First-principles data

tetragonal FeRu (P4/mmm) / DFT-PBEsol (remark: doubtful) / mixing energy relative to Ru and Fe in the Fm-3m structure: 47.38 meV atom⁻¹